Calculated properties

[HSE06 on r2SCAN geometries] amorphous InGaZnO4, O atom (bonded to 1 In, 1 Ga and 1 Zn; 3.76 Å from the defect) at interstitial H (charge -1; as H on metal; nearest metals In at 1.9 Å, In at 2.0 Å, Zn at 3.3 Å, Zn at 3.3 Å and Ga at 3.3 Å) (remark: such values missed their lab check; a learned potential made the glass; usually not the lowest form at this charge): ¹⁷O C_Q = 6.22 MHz